In-Ga-O in the amorphous phase (In:Ga at. ratio 3:1), O atom (bonded to 3 In; to 4 In without the defect; 3.39 Å from the defect) at an O vacancy holding one H (charge -1; as H on metal; the missing O was bonded to 3 In and 1 Ga; nearest metals In at 2.1 Å, Ga at 2.2 Å, In at 2.5 Å, In at 2.7 Å and In at 3.7 Å) by LAK on r²SCAN geometries (remark: such values missed their lab check; a learned potential made the glass; it may ionize in a larger cell; metals trap two of the electrons, and in HSE06 such forms are almost never as stable as charge +1) -> ¹⁷O quadrupolar coupling constant C_Q 4.32 MHz
In-Ga-Zn oxide (amorphous, 3:1:2 metal atomic ratio), O atom (neighbours Ga at 1.89 Å (which has 4 O), Zn at 1.95 Å (4 O), Ga at 1.95 Å (5 O); 2.87 Å from the defect) at an O vacancy (charge +2; the missing O was bonded to 1 In, 1 Ga and 2 Zn; nearest metals Zn at 2.6 Å, Zn at 2.9 Å, Ga at 3.1 Å, In at 3.1 Å and In at 3.4 Å) by LAK on r²SCAN geometries (remark: such values missed their lab check; a learned potential made the glass; includes a lasting rearrangement of the glass) -> ¹⁷O quadrupolar coupling constant C_Q 5.76 MHz, quadrupolar asymmetry 0.43
low-density amorphous InGaZnO4 (5.24 g/cm³), O atom (bonded to 2 Ga and 1 Zn; 3.60 Å from the defect) at interstitial H (charge -1; as H on metal; nearest metals Ga at 1.6 Å, Ga at 2.5 Å, In at 2.7 Å, Ga at 3.2 Å and Ga at 3.8 Å) by LAK on r²SCAN geometries (remark: such values missed their lab check; a learned potential made the glass; usually not the lowest form at this charge) -> ¹⁷O quadrupolar coupling constant C_Q 4.82 MHz
amorphous In-Ga-Zn oxide (In:Ga:Zn = 2:3:1), O atom (bonded to 2 In and 1 Ga; 3.89 Å from the defect) at interstitial H (charge -1; as H on metal; nearest metals Ga at 1.5 Å, Ga at 1.9 Å, Ga at 3.1 Å, Ga at 3.6 Å and In at 3.8 Å) by HSE06 on r²SCAN geometries (remark: such values missed their lab check; a learned potential made the glass; usually not the lowest form at this charge; includes a lasting rearrangement of the glass) -> ¹⁷O quadrupolar coupling constant C_Q 4.24 MHz
In-Zn-O in the amorphous phase (In:Zn at. ratio 1:3), O atom (bonded to 4 Zn; 3.52 Å from the defect) at interstitial H (charge +1; as a hydroxyl; nearest metals Zn at 2.3 Å, Zn at 2.4 Å, Zn at 2.4 Å, Zn at 2.6 Å and Zn at 2.6 Å) by LAK on r²SCAN geometries (remark: such values missed their lab check; a learned potential made the glass; the sign means little, as η is near 1) -> ¹⁷O quadrupolar coupling constant C_Q -1.39 MHz
Ga-Zn-O in the amorphous phase (Ga:Zn at. ratio 2:1), O atom (neighbours Ga at 1.90 Å (which has 4 O), Ga at 1.92 Å (4 O), Zn at 2.02 Å (4 O), Zn at 2.23 Å (5 O); 2.69 Å from the defect) at an O vacancy holding one H (charge +1; as H on metal; the missing O was bonded to 2 Ga and 1 Zn; nearest metals Ga at 1.8 Å, Zn at 2.2 Å, Ga at 2.8 Å, Ga at 3.1 Å and Ga at 3.3 Å) by r2SCAN (remark: such values missed their lab check; a learned potential made the glass) -> ¹⁷O quadrupolar coupling constant C_Q 2.45 MHz, quadrupolar asymmetry 0.49
amorphous In-Ga oxide (In:Ga = 2:1), O atom (bonded to 1 In and 2 Ga; to 2 In and 2 Ga without the defect; 3.77 Å from the defect) at interstitial H (charge +1; as a hydroxyl; nearest metals In at 2.4 Å, In at 2.6 Å, In at 2.7 Å, In at 2.7 Å and Ga at 2.9 Å) by LAK on r²SCAN geometries (remark: such values missed their lab check; a learned potential made the glass) -> ¹⁷O quadrupolar coupling constant C_Q 4.23 MHz
In-Ga-Zn oxide (amorphous, 1:4:1 metal atomic ratio), O atom (bonded to 3 Ga; 2.61 Å from the defect) at interstitial H (charge -1; as H on metal; nearest metals Ga at 1.6 Å, Ga at 1.7 Å, Ga at 2.9 Å, Ga at 3.1 Å and Ga at 3.2 Å) by HSE06 on r²SCAN geometries (remark: such values missed their lab check; a learned potential made the glass; usually not the lowest form at this charge) -> ¹⁷O quadrupolar coupling constant C_Q 5.12 MHz
amorphous In-Ga-Zn oxide (In:Ga:Zn = 1:3:6), O atom (bonded to 1 In, 1 Ga and 1 Zn; to 2 In, 1 Ga and 1 Zn without the defect; 3.18 Å from the defect) at an O vacancy holding one H (charge -1; as H on metal; the missing O was bonded to 2 In, 1 Ga and 1 Zn; nearest metals In at 2.0 Å, Zn at 2.0 Å, Ga at 2.5 Å, In at 2.6 Å and Zn at 3.1 Å) by r2SCAN (remark: such values missed their lab check; a learned potential made the glass; the structure isn't a minimum in HSE06; metals trap two of the electrons, and in HSE06 such forms are almost never as stable as charge +1; includes a lasting rearrangement of the glass; the sign means little, as η is near 1) -> ¹⁷O quadrupolar coupling constant C_Q -3.77 MHz, quadrupolar asymmetry 0.93
Ga-Zn-O in the amorphous phase (Ga:Zn at. ratio 5:1), O atom (bonded to 4 Ga at 1.89 to 2.12 Å), defect-free, quenched sample 2 by r2SCAN (remark: such values missed their lab check; a learned potential made the glass) -> ¹⁷O quadrupolar coupling constant C_Q 2.22 MHz, quadrupolar asymmetry 0.54
In-Zn-O in the amorphous phase (In:Zn at. ratio 1:2), O atom (bonded to 2 In and 2 Zn; 3.01 Å from the defect) at interstitial H (charge +1; as a hydroxyl; nearest metals Zn at 2.4 Å, Zn at 2.6 Å, Zn at 2.6 Å, Zn at 2.6 Å and Zn at 2.7 Å) by r2SCAN (remark: such values missed their lab check; a learned potential made the glass; the structure isn't a minimum in HSE06) -> ¹⁷O quadrupolar coupling constant C_Q -3.27 MHz, quadrupolar asymmetry 0.79
In-Ga-Zn oxide (amorphous, 1:1:2 metal atomic ratio), O atom (bonded to 2 In and 2 Zn; 2.30 Å from the defect) at an O vacancy (charge +2; the missing O was bonded to 1 In and 3 Zn; nearest metals Zn at 2.0 Å, Zn at 2.0 Å, Zn at 2.3 Å, In at 2.4 Å and In at 3.3 Å) by HSE06 on r²SCAN geometries (remark: such values missed their lab check; a learned potential made the glass; includes a lasting rearrangement of the glass) -> ¹⁷O quadrupolar coupling constant C_Q -2.38 MHz